Relaxed structures from a DFT study of interstitial C at the 90° Shockley partial in Ge (Fd-3m)

They can include metastable forms and reference structures, such as a clean host or a free molecule. Learned potentials proposed many of the starting structures, and made any amorphous part.

The defect in the dipole's cell (CGe576, charge -2), relaxed in r2SCAN:
577
Lattice="19.6782 -19.7375 0.0104 21.9969 19.7375 -0.0297 0 0 16.0607" pbc="T T T"
Ge 20.498 -16.858 0.013
Ge 22.78 -16.013 0.012
Ge 22.698 -13.551 0.007
Ge 18.027 -12.761 0.003
Ge 24.979 -12.676 0.006
Ge 18.014 -10.29 0.002
Ge 24.969 -10.226 0.004
Ge 20.338 -9.459 0.004
Ge 20.381 -6.996 0.007
Ge 27.326 -6.935 0.004
Ge 15.734 -6.172 -0.002
Ge 22.707 -6.164 0.006
Ge 29.645 -6.103 0.028
Ge 36.364 -3.843 0.007
Ge 15.842 -3.7 0.001
Ge 22.821 -3.704 0.008
Ge 3.837 -2.877 0.018
Ge 18.217 -2.889 0.002
Ge 25.15 -2.869 0.006
Ge 38.306 -0.476 0.013
Ge 18.529 -0.435 0.008
Ge 25.419 -0.416 0.003
Ge 1.147 0.414 0.044
Ge 20.864 0.41 -0.009
Ge 28.138 2.842 -0.016
Ge 7.669 2.92 -0.006
Ge 21.149 2.864 -0.002
Ge 14.354 3.016 0.016
Ge 23.492 3.699 -0.006
Ge 16.658 3.757 0.001
Ge 30.623 6.074 -0.009
Ge 16.721 6.193 0.004
Ge 23.608 6.161 -0.009
Ge 19.028 6.997 -0.005
Ge 25.948 6.976 -0.012
Ge 19.053 9.443 0
Ge 25.982 9.445 -0.013
Ge 12.162 9.466 -0.015
Ge 14.464 10.253 0.017
Ge 21.357 10.274 -0.011
Ge 28.317 10.259 -0.011
Ge 14.446 12.684 0.048
Ge 21.324 12.729 -0.009
Ge 28.293 12.738 -0.016
Ge 16.745 13.472 0
Ge 23.627 13.561 -0.014
Ge 23.533 16.021 -0.012
Ge 18.925 16.807 0.006
Ge 29.761 -3.624 0.079
Ge 3.507 -0.412 0.087
Ge 7.95 0.45 0.071
Ge 13.923 0.638 0.274
Ge 32.084 -2.727 0.357
C 32.657 -0.886 1.075
Ge 11.602 0.649 1.306
Ge 34.633 -0.789 1.771
Ge 11.037 3.002 1.841
Ge 12.202 -6.093 1.935
Ge 12.24 -3.585 1.871
Ge 28.91 -0.495 1.928
Ge 31.794 2.578 1.909
Ge 8.713 7.072 1.937
Ge 17.014 -16.873 1.992
Ge 19.312 -16.029 2.014
Ge 19.221 -13.571 2.008
Ge 26.122 -13.523 1.998
Ge 14.499 -12.811 1.997
Ge 21.525 -12.738 2.01
Ge 14.502 -10.314 1.997
Ge 21.502 -10.28 2.008
Ge 28.379 -10.243 1.984
Ge 9.838 -9.45 2.007
Ge 16.839 -9.474 2.012
Ge 30.692 -9.494 2.003
Ge 23.807 -9.44 2.012
Ge 30.692 -7.076 2.014
Ge 16.881 -6.994 2.018
Ge 23.845 -6.99 2.012
Ge 9.847 -6.938 2.001
Ge 19.227 -6.176 2.017
Ge 26.156 -6.169 2.009
Ge 5.04 -3.686 2.03
Ge 19.338 -3.709 2.023
Ge 26.244 -3.721 2.013
Ge 21.686 -2.879 2.015
Ge 7.363 -2.826 2.04
Ge 14.684 -2.824 1.986
Ge 21.933 -0.42 2.02
Ge 17.493 0.413 2.038
Ge 24.279 0.42 1.993
Ge 39.385 0.407 1.995
Ge 4.259 2.888 2.013
Ge 17.715 2.87 2.013
Ge 24.629 2.87 2.004
Ge 34.168 3.515 1.955
Ge 20.036 3.697 2.008
Ge 27.012 3.671 2.006
Ge 6.504 3.771 1.98
Ge 13.267 3.897 1.996
Ge 34.16 6.034 1.966
Ge 27.111 6.143 1.996
Ge 20.145 6.154 2.004
Ge 13.296 6.304 2.01
Ge 29.479 6.921 2.008
Ge 15.608 7.029 2.011
Ge 22.463 6.991 1.998
Ge 29.503 9.423 1.996
Ge 15.616 9.455 2.023
Ge 22.502 9.452 2
Ge 17.914 10.26 2.014
Ge 24.822 10.281 1.993
Ge 17.884 12.697 2.02
Ge 24.8 12.747 1.996
Ge 20.168 13.538 2.007
Ge 27.121 13.582 1.992
Ge 20.077 15.985 2.006
Ge 22.347 16.842 1.997
Ge 22.032 19.305 2.01
Ge 32.992 -6.338 2.108
Ge 35.267 -3.12 2.056
Ge 28.553 -2.926 2.054
Ge 15.178 -0.391 2.083
Ge 4.675 0.437 2.094
Ge 33.005 -3.936 2.217
Ge 7.088 -0.354 2.198
Ge 31.339 0.08 2.251
Ge 11.742 -0.359 3.61
Ge 35.747 0.296 3.795
Ge 11.138 -2.769 3.907
Ge 38.178 -0.455 3.925
Ge 27.762 0.363 3.91
Ge 35.474 2.782 3.939
Ge 9.882 3.858 3.863
Ge 9.87 6.282 3.923
Ge 20.497 -16.855 4.025
Ge 22.778 -16.013 4.029
Ge 15.715 -13.607 4.004
Ge 22.683 -13.562 4.02
Ge 18.036 -12.766 4.016
Ge 24.971 -12.729 4.017
Ge 11.004 -10.323 4.008
Ge 18.02 -10.296 4.015
Ge 24.94 -10.285 4.017
Ge 20.343 -9.467 4.017
Ge 27.233 -9.465 4.003
Ge 13.334 -9.446 3.996
Ge 20.387 -7.003 4.018
Ge 27.244 -7.038 4.017
Ge 13.355 -6.938 3.978
Ge 29.555 -6.312 4.023
Ge 22.709 -6.167 4.019
Ge 8.688 -6.059 4.02
Ge 15.717 -6.141 4.024
Ge 29.588 -3.91 4.036
Ge 15.794 -3.658 4.034
Ge 22.819 -3.708 4.017
Ge 8.678 -3.536 4.019
Ge 3.808 -2.882 4.028
Ge 18.189 -2.872 4.033
Ge 25.143 -2.878 4.013
Ge 3.478 -0.42 4.042
Ge 25.414 -0.424 3.97
Ge 1.148 0.421 4.024
Ge 28.187 2.801 4
Ge 14.287 2.906 3.982
Ge 21.15 2.867 4.018
Ge 7.616 3.018 4.015
Ge 30.661 3.461 3.976
Ge 16.601 3.701 4.015
Ge 23.493 3.705 4.007
Ge 37.794 3.655 3.973
Ge 30.658 6.003 4.001
Ge 16.697 6.153 4.016
Ge 23.612 6.171 4.004
Ge 32.995 6.902 3.978
Ge 19.008 6.97 4.012
Ge 25.954 6.993 3.995
Ge 12.159 7.073 4.016
Ge 19.042 9.419 4.016
Ge 12.157 9.492 4.025
Ge 25.998 9.469 3.998
Ge 14.479 10.223 4.048
Ge 21.343 10.263 4.011
Ge 28.339 10.301 3.99
Ge 21.316 12.718 4.014
Ge 28.341 12.796 3.993
Ge 16.745 13.493 4.043
Ge 23.615 13.554 4.003
Ge 23.515 16.011 4.003
Ge 18.934 16.835 4.01
Ge 36.382 -3.809 4.087
Ge 18.484 -0.416 4.097
Ge 14.037 0.442 4.064
Ge 20.845 0.413 4.052
Ge 14.474 12.638 4.086
Ge 31.842 -3.076 4.213
Ge 8.053 0.63 4.301
Ge 31.3 -0.711 4.647
Ge 10.361 0.641 5.344
Ge 28.985 -0.64 5.753
Ge 10.917 2.985 5.872
Ge 17.002 -16.878 6.025
Ge 19.306 -16.039 6.034
Ge 19.215 -13.578 6.03
Ge 26.118 -13.51 6.04
Ge 14.547 -12.76 6.013
Ge 21.52 -12.748 6.031
Ge 14.526 -10.279 6.003
Ge 21.493 -10.289 6.03
Ge 28.387 -10.257 6.006
Ge 9.84 -9.454 6.016
Ge 16.86 -9.458 6.021
Ge 23.798 -9.457 6.025
Ge 30.689 -9.463 6.044
Ge 16.898 -6.987 6.02
Ge 23.829 -7.007 6.029
Ge 9.848 -6.946 6.022
Ge 19.242 -6.173 6.025
Ge 26.135 -6.197 6.024
Ge 12.198 -6.1 6.003
Ge 26.207 -3.757 6.026
Ge 5.022 -3.702 6.023
Ge 19.356 -3.711 6.025
Ge 12.228 -3.595 5.983
Ge 28.515 -3.015 6.014
Ge 21.704 -2.877 6.026
Ge 35.19 -2.935 6.042
Ge 7.325 -2.821 6.016
Ge 34.964 -0.457 5.954
Ge 22.008 -0.425 6.023
Ge 24.351 0.416 5.997
Ge 39.325 0.393 5.955
Ge 31.983 2.768 6.038
Ge 4.259 2.899 6.028
Ge 17.693 2.869 6.032
Ge 24.641 2.871 6.004
Ge 34.307 3.634 5.987
Ge 13.227 3.744 6.001
Ge 20.023 3.69 6.02
Ge 27.017 3.675 5.984
Ge 6.511 3.793 6.044
Ge 27.113 6.147 5.992
Ge 34.225 6.116 5.984
Ge 13.263 6.191 6.012
Ge 20.137 6.15 6.021
Ge 29.476 6.933 5.976
Ge 8.728 7.048 5.96
Ge 15.578 6.97 6.029
Ge 22.458 6.985 6.011
Ge 15.606 9.403 6.048
Ge 22.498 9.445 6.015
Ge 29.502 9.432 5.986
Ge 17.905 10.23 6.028
Ge 24.817 10.275 6.004
Ge 17.887 12.669 6.035
Ge 24.792 12.74 6.007
Ge 20.16 13.55 6.02
Ge 27.109 13.573 5.996
Ge 20.078 16.009 6.025
Ge 22.355 16.851 6.014
Ge 22.026 19.316 5.991
Ge 30.692 -7.045 6.056
Ge 33.004 -6.303 6.097
Ge 14.64 -2.822 6.069
Ge 6.807 -0.383 6.129
Ge 4.504 0.433 6.072
Ge 17.313 0.423 6.106
Ge 32.984 -3.891 6.172
Ge 14.89 -0.351 6.208
Ge 32.676 0.363 6.297
Ge 10.229 -0.39 7.623
Ge 10.858 -2.804 7.914
Ge 27.966 0.343 7.858
Ge 9.883 3.845 7.915
Ge 20.489 -16.859 8.048
Ge 22.772 -16.02 8.046
Ge 15.725 -13.582 8.033
Ge 22.688 -13.561 8.041
Ge 18.044 -12.749 8.04
Ge 24.968 -12.692 8.04
Ge 11.01 -10.308 8.026
Ge 18.022 -10.279 8.037
Ge 24.95 -10.249 8.037
Ge 13.348 -9.466 8.014
Ge 20.345 -9.455 8.039
Ge 27.251 -9.428 8.015
Ge 13.385 -6.975 7.995
Ge 20.387 -6.991 8.04
Ge 27.282 -6.987 8.032
Ge 15.741 -6.166 8.031
Ge 22.713 -6.162 8.039
Ge 8.618 -6.146 8.028
Ge 36.34 -3.798 8.028
Ge 8.534 -3.668 8.024
Ge 15.848 -3.695 8.034
Ge 22.828 -3.7 8.039
Ge 3.837 -2.874 8.05
Ge 18.224 -2.885 8.036
Ge 25.16 -2.869 8.033
Ge 18.539 -0.432 8.038
Ge 25.536 -0.424 7.954
Ge 38.331 -0.44 8.017
Ge 20.881 0.407 8.018
Ge 36.014 0.355 7.995
Ge 28.206 2.817 7.955
Ge 35.505 2.8 8.013
Ge 7.667 2.92 8.027
Ge 21.149 2.862 8.021
Ge 14.351 3.018 8.05
Ge 30.616 3.597 7.966
Ge 23.491 3.697 8.007
Ge 37.809 3.687 8.019
Ge 16.654 3.762 8.04
Ge 30.643 6.094 7.978
Ge 16.717 6.198 8.046
Ge 23.607 6.159 8.012
Ge 9.862 6.268 7.971
Ge 32.999 6.922 7.989
Ge 12.16 7.045 8.017
Ge 19.026 6.995 8.031
Ge 25.946 6.979 7.997
Ge 19.053 9.44 8.038
Ge 25.981 9.448 8.007
Ge 12.159 9.468 8.031
Ge 21.353 10.28 8.024
Ge 28.313 10.272 7.99
Ge 21.322 12.737 8.028
Ge 28.291 12.747 7.999
Ge 16.735 13.502 8.025
Ge 23.625 13.567 8.019
Ge 23.534 16.027 8.023
Ge 18.91 16.831 8.026
Ge 29.59 -6.19 8.059
Ge 29.639 -3.747 8.059
Ge 3.492 -0.412 8.113
Ge 1.123 0.412 8.069
Ge 7.949 0.45 8.104
Ge 14.474 10.226 8.054
Ge 14.462 12.646 8.086
Ge 31.955 -3.018 8.193
Ge 13.92 0.639 8.309
Ge 32.479 -0.643 8.515
Ge 11.602 0.65 9.34
Ge 34.708 -0.635 9.829
Ge 12.241 -3.583 9.902
Ge 11.037 3.004 9.875
Ge 19.223 -13.568 10.049
Ge 26.122 -13.521 10.032
Ge 14.494 -12.815 10.041
Ge 21.528 -12.734 10.047
Ge 14.501 -10.315 10.033
Ge 21.507 -10.275 10.044
Ge 28.38 -10.237 10.022
Ge 16.84 -9.474 10.047
Ge 30.687 -9.47 10.049
Ge 9.84 -9.443 10.034
Ge 23.812 -9.432 10.047
Ge 23.855 -6.979 10.047
Ge 9.849 -6.933 10.031
Ge 26.167 -6.151 10.043
Ge 12.204 -6.09 9.967
Ge 26.273 -3.697 10.045
Ge 35.226 -3.022 10.046
Ge 14.687 -2.823 10.017
Ge 21.992 -0.42 10.027
Ge 28.852 -0.436 9.993
Ge 24.368 0.407 9.977
Ge 31.674 2.778 10.027
Ge 4.257 2.888 10.047
Ge 17.719 2.871 10.044
Ge 24.64 2.865 10.001
Ge 34.146 3.51 10.002
Ge 20.041 3.694 10.036
Ge 27.016 3.664 9.969
Ge 6.502 3.772 10.012
Ge 13.266 3.9 10.031
Ge 34.148 6.033 10
Ge 27.114 6.144 9.991
Ge 20.149 6.151 10.034
Ge 13.296 6.307 10.047
Ge 22.468 6.988 10.024
Ge 29.463 6.977 9.979
Ge 8.712 7.077 9.973
Ge 22.505 9.45 10.028
Ge 29.494 9.461 9.993
Ge 17.91 10.271 10.041
Ge 24.825 10.279 10.019
Ge 17.875 12.711 10.045
Ge 24.8 12.746 10.025
Ge 20.159 13.554 10.036
Ge 27.122 13.579 10.019
Ge 20.061 16.005 10.036
Ge 22.338 16.847 10.026
Ge 22.014 19.309 10.04
Ge 17.017 -16.873 10.059
Ge 19.315 -16.026 10.059
Ge 16.886 -6.992 10.052
Ge 30.691 -7.047 10.066
Ge 32.999 -6.32 10.116
Ge 19.234 -6.174 10.051
Ge 5.039 -3.688 10.061
Ge 19.352 -3.706 10.057
Ge 21.708 -2.875 10.051
Ge 28.589 -2.887 10.074
Ge 7.361 -2.826 10.071
Ge 15.182 -0.39 10.113
Ge 4.66 0.435 10.124
Ge 17.499 0.414 10.067
Ge 39.363 0.403 10.051
Ge 15.606 7.04 10.056
Ge 15.611 9.47 10.078
Ge 32.993 -3.922 10.196
Ge 7.079 -0.354 10.229
Ge 31.15 0.359 10.221
Ge 11.744 -0.359 11.64
Ge 11.137 -2.769 11.937
Ge 9.883 3.863 11.896
Ge 15.7 -13.627 12.048
Ge 24.98 -12.71 12.049
Ge 11.004 -10.316 12.041
Ge 24.96 -10.259 12.05
Ge 13.331 -9.444 12.03
Ge 27.253 -9.419 12.036
Ge 13.356 -6.936 12.01
Ge 8.676 -3.537 12.049
Ge 25.418 -0.404 12.023
Ge 38.175 -0.432 12.021
Ge 35.724 0.286 11.956
Ge 27.746 0.426 11.987
Ge 35.409 2.76 12.011
Ge 14.292 2.905 12.012
Ge 21.163 2.864 12.04
Ge 28.124 2.874 12.008
Ge 7.618 3.021 12.046
Ge 37.748 3.634 12.028
Ge 16.606 3.703 12.047
Ge 23.509 3.695 12.022
Ge 30.502 3.716 11.982
Ge 23.621 6.162 12.026
Ge 30.601 6.17 12.002
Ge 9.873 6.288 11.956
Ge 32.981 6.912 12.013
Ge 19.012 6.973 12.04
Ge 25.964 6.981 12.012
Ge 19.044 9.423 12.041
Ge 26.003 9.46 12.021
Ge 21.346 10.263 12.037
Ge 28.342 10.295 12.018
Ge 21.313 12.72 12.039
Ge 28.341 12.791 12.022
Ge 23.614 13.553 12.032
Ge 23.508 16.011 12.033
Ge 18.92 16.857 12.041
Ge 20.502 -16.854 12.064
Ge 22.782 -16.006 12.063
Ge 22.692 -13.552 12.054
Ge 18.024 -12.772 12.054
Ge 18.018 -10.301 12.05
Ge 20.343 -9.465 12.052
Ge 20.394 -7 12.053
Ge 27.287 -6.979 12.052
Ge 22.72 -6.157 12.055
Ge 29.591 -6.181 12.069
Ge 8.688 -6.06 12.051
Ge 15.718 -6.141 12.055
Ge 36.359 -3.78 12.072
Ge 15.798 -3.657 12.064
Ge 22.849 -3.699 12.057
Ge 29.678 -3.743 12.082
Ge 3.804 -2.886 12.06
Ge 18.194 -2.872 12.061
Ge 25.183 -2.861 12.06
Ge 32.436 -0.488 12.106
Ge 3.465 -0.422 12.075
Ge 18.505 -0.418 12.117
Ge 1.131 0.418 12.061
Ge 14.039 0.441 12.092
Ge 20.877 0.408 12.063
Ge 16.701 6.155 12.051
Ge 12.16 7.085 12.05
Ge 12.158 9.507 12.061
Ge 14.466 10.28 12.094
Ge 14.445 12.713 12.143
Ge 16.733 13.521 12.058
Ge 31.948 -2.897 12.165
Ge 8.052 0.631 12.33
Ge 10.361 0.642 13.372
Ge 10.919 2.984 13.901
Ge 14.484 -12.819 14.045
Ge 14.497 -10.32 14.035
Ge 28.397 -10.235 14.036
Ge 16.887 -7.004 14.05
Ge 12.195 -6.1 14.034
Ge 12.227 -3.595 14.012
Ge 7.323 -2.823 14.046
Ge 28.829 -0.425 13.999
Ge 31.151 0.338 13.985
Ge 24.329 0.42 14.044
Ge 39.336 0.386 14.03
Ge 31.612 2.787 13.951
Ge 24.625 2.875 14.043
Ge 34.098 3.479 14.017
Ge 13.23 3.743 14.028
Ge 20.035 3.689 14.046
Ge 26.991 3.691 14.035
Ge 34.146 6.011 14.019
Ge 13.266 6.189 14.037
Ge 20.145 6.15 14.047
Ge 27.103 6.159 14.034
Ge 22.469 6.978 14.038
Ge 29.46 6.96 14.043
Ge 8.733 7.065 13.989
Ge 22.503 9.44 14.041
Ge 29.493 9.446 14.037
Ge 17.904 10.236 14.049
Ge 24.824 10.265 14.033
Ge 17.88 12.676 14.048
Ge 24.794 12.732 14.034
Ge 20.158 13.545 14.047
Ge 27.112 13.561 14.031
Ge 20.067 16 14.045
Ge 22.345 16.849 14.046
Ge 22.03 19.316 14.049
Ge 16.994 -16.886 14.07
Ge 19.299 -16.04 14.066
Ge 19.217 -13.577 14.061
Ge 26.125 -13.5 14.07
Ge 21.524 -12.738 14.062
Ge 21.506 -10.277 14.061
Ge 9.836 -9.454 14.051
Ge 16.837 -9.482 14.051
Ge 23.814 -9.432 14.056
Ge 30.693 -9.426 14.072
Ge 23.859 -6.977 14.063
Ge 30.704 -6.997 14.085
Ge 9.846 -6.947 14.054
Ge 19.233 -6.183 14.055
Ge 26.173 -6.14 14.061
Ge 5.021 -3.71 14.054
Ge 19.353 -3.718 14.054
Ge 26.298 -3.69 14.078
Ge 35.247 -2.955 14.085
Ge 21.703 -2.88 14.056
Ge 28.623 -2.874 14.095
Ge 14.64 -2.822 14.097
Ge 34.719 -0.553 14.054
Ge 21.995 -0.426 14.06
Ge 4.503 0.434 14.1
Ge 17.324 0.42 14.127
Ge 4.266 2.903 14.058
Ge 17.704 2.865 14.058
Ge 6.516 3.8 14.073
Ge 15.576 6.983 14.057
Ge 15.6 9.422 14.075
Ge 32.974 -6.158 14.163
Ge 32.971 -3.701 14.249
Ge 6.806 -0.384 14.157
Ge 14.897 -0.352 14.233
Ge 10.229 -0.391 15.65
Ge 32.901 0.452 15.659
Ge 10.857 -2.805 15.943
Ge 9.885 3.846 15.941
Ge 13.336 -9.476 16.043
Ge 27.274 -9.39 16.043
Ge 13.379 -6.983 16.023
Ge 35.962 0.28 16.003
Ge 27.77 0.393 16.022
Ge 35.417 2.709 16.023
Ge 30.553 3.576 16.037
Ge 37.739 3.654 16.029
Ge 9.864 6.269 15.996
Ge 32.978 6.902 16.024
Ge 12.163 7.044 16.038
Ge 15.707 -13.61 16.052
Ge 11 -10.324 16.058
Ge 8.617 -6.148 16.06
Ge 8.534 -3.67 16.054
